Computed values

GGA-PBEsol gives the Σ5 (310)[001] symmetric tilt grain boundary in bcc Mo (extension normal to the interface at 0 K, in-plane cell vectors frozen, 26-site bicrystal, minimum width 3.2 Å, interfaces 13 Å apart, 450 eV kinetic energy cutoff, strain relative to the solute-free bicrystal length, tensile stress positive) a normal stress (at 0% strain) of -0.4 GPa, a normal stress (at 3% strain) of 11.2 GPa, a normal stress (at 6% strain) of 20.4 GPa, a normal stress (at 9% strain) of 27.4 GPa, a normal stress (at 12% strain) of 32.6 GPa and a normal stress (at 13.5% strain) of 34.5 GPa.